First-principles data

| formula | system | theory | remark | result |
|---|---|---|---|---|
| low-density amorphous InGaZnO4 (5.53 g/cm³) | O atom (bonded to 1 In and 3 Zn at 1.95 to 2.18 Å), quenched structure 1, no defects | r²SCAN | such values missed their lab check; a learned potential made the glass | ¹⁷O QCC (C_Q) 2.49 MHz; η (EFG) 0.77 |
| GaN (gallium nitride) | complex formed by an As dopant on a N site and a H interstitial defect, charge +1, atom: N with 1 H at 1.03 Å and 3 Ga at 1.97 to 1.98 Å, 1.0 Å from the defect | r²SCAN | - | ground-state q_Bader(N) -1.52 e; N Bader charge variation ΔQ with respect to the perfect lattice 0.09 e |
| CHCHC on Mo(110) | - | r²SCAN+rVV10//rev-vdW-DF2 | the same calculation in rev-vdW-DF2 missed its lab check | formation energy (reference species: CH4(g), H2(g)) 2.37 eV |
| cubic boron nitride | Fe dopant on a B site, each chemical potential set to the energy per atom of the pure element | r²SCAN with HSE06 band edges | not checked against measurements | defect formation enthalpy with the Fermi energy at midgap 7.02 eV; most stable charge state with the Fermi level at midgap 0.00 e |
| gaseous Ru(NH2)2 | name: diamidoruthenium | binary-encounter-Bethe (BEB) theory on Hartree-Fock orbitals with an ωB97M-V threshold | not checked against measurements; Hartree-Fock's electronic state may differ from DFT's; a ground state's spin is unsure | Maxwellian electron-impact ionization rate coefficient at Te = 2 eV 5.4e-16 m³/s; Maxwellian electron-impact ionization rate coefficient at Te = 3 eV 3.4e-15 m³/s; Maxwellian electron-impact ionization rate coefficient at Te = 5 eV 1.9e-14 m³/s; Maxwellian electron-impact ionization rate coefficient at Te = 10 eV 8.4e-14 m³/s |
| diffusive transport of copper along the Σ3[1-10](111) symmetric tilt GB in aluminum (fcc) | - | RPBE | the same calculation in r2SCAN missed its lab check | segregation energy referenced to the solute's lowest-energy site in bulk Al (negative values favor segregation) 0.01 eV |
| CHCNH2 adsorbed on Ni/Si-terminated NiSi(111) | - | r²SCAN+rVV10//rev-vdW-DF2 | the same calculation in rev-vdW-DF2 missed its lab check on binding energies | Gibbs adsorption energy within the harmonic approximation at 200 °C and 10 Pa -2.12 eV; Gibbs adsorption energy within the harmonic approximation at 300 °C and 10 Pa -1.83 eV; Gibbs adsorption energy within the harmonic approximation at 400 °C and 10 Pa -1.55 eV |
| near-interface Ga dangling bond with three N back-bonds at SiO2 on both polar faces of Al0.25Ga0.75N | 0.6 Å into the Al0.25Ga0.75N from interface 1, the metal face, (0001), of Al0.25Ga0.75N against SiO2, total charge 0, reaction: Ga• + H2 → Ga-H + H | HISS + transition-state theory with a kT/h prefactor | one path at one site in one model; the H2 is bound to the site; the released atom ends up bonded, not free; not checked against measurements | lg(kf/s⁻¹), ZPE-corrected, at 125 °C -2.4; lg(kf/s⁻¹), ZPE-corrected, at 400 °C 4.1; log10 kr (s⁻¹, ZPE-corrected, T = 125 °C) -0.7; log10 kr (s⁻¹, ZPE-corrected, T = 400 °C) 5.1 |
| the aqueous cleavage of the Si-H bond of Si(SiH3)2F-H (a cluster model of silicon) by water | 3 further explicit waters, in pure water, associative path | r²SCAN-D4/SMD//B3LYP-D4 | this method missed its lab check; in ωB97M-V/SMD it lies below a neighboring minimum, so is no barrier from that side | relative Gibbs free energy of TS1 (Si-O bond forming and 2 H transfers, 25 °C, separated reactants set to zero) 53.3 kJ/mol |
| wurtzite GaN with 16.7% Ca and 16.7% Ti on the cation sublattice | cell relaxed to zero stress, single Ga32Ca8Ti8N48 SQS, all units switched together via the layered hexagonal phase | LDA | not checked against measurements | ferroelectric switching barrier 246.2 meV per formula unit; reaction energy of polarization switching, E_final − E_initial, without dopant rearrangement -0.2 meV per formula unit; Ps = ΔP/2 along the c axis 122.6 μC/cm2 |
| polar orthorhombic (Pca21) ZrO2 with Ce on 3.12% of the cation sites | stress-free, one quasi-random Zr31CeO64 cell, uniform polarization reversal with the polar and spacer layers swapping roles | r²SCAN+rVV10 | - | mean anion shift relative to the cation sublattice 0.567 Å; average effective charge carried by an anion during switching -1.97 e |
| 2×1-reconstructed clean Si(001) | reaction SbH3(g) → SbH2* + H* (dissociative adsorption) at the two atoms of one dimer (bare Ge and bare Ge), cell cross-section 2.36 nm² parallel to the surface | transition-state theory on rev-vdW-DF2//r²SCAN+rVV10 | r2SCAN+rVV10 missed its lab check on barriers; a barrierless path may exist | log10 of the rate in s⁻¹ per unoccupied site for gas-phase reactant at 1 Torr crossing the barrier at 400 °C 2.7; log10 of the rate in s⁻¹ per unoccupied site for gas-phase reactant at 1 Torr crossing the barrier at 600 °C 2.6; log10 of the rate in s⁻¹ per unoccupied site for gas-phase reactant at 1 Torr crossing the barrier at 800 °C 2.7; log10 of the rate in s⁻¹ per unoccupied site for gas-phase reactant at 1 Torr crossing the barrier at 1000 °C 2.7; common logarithm of the rate constant in s⁻¹ for the adsorbed reactant to cross the barrier at 400 °C 7.9; common logarithm of the rate constant in s⁻¹ for the adsorbed reactant to cross the barrier at 600 °C 8.9 |
| gas-phase ion-pair formation e⁻ + AlMe2I → AlMeI⁺ + CH3⁻ + e⁻ | - | r²SCAN-D4//ωB97X-D3(BJ) | not checked against measurements | thermodynamic threshold (T = 0 K) 10.14 eV |
| [BF4]- in aqueous media | singlet tetrahedral complex | B3LYP-D4/C-PCM with no outer waters | - | E_ZPE 35.9 kJ/mol; B–L sym. str. harmonic freq. 749 cm⁻¹; coordination number of boron 4 |
| gas-phase dissociation StBu⁻ → tBu⁻ + S | parent molecule: tert-butanethiyl radical | ωB97M-V//ωB97X-D3(BJ) | not checked against measurements | energy of dissociation at 0 K 5.17 eV |
| aqueous conversion of [Mg(H3SiO4)(H2O)5]⁺ (octahedral, singlet, ligand bound by 1 O, protonated at O ×3) to [Mg(H3SiO4)(H2O)4]⁺ (octahedral, singlet, ligand bound by 1 O and 1 OH, protonated at O ×2 and coordinated O) | balanced by liquid water; ligand, in any protonation state: silicate | ωB97M-V/SMD//B3LYP-D4 with no outer waters | not checked against measurements | change in standard Gibbs free energy at 25 °C 14.3 kJ/mol |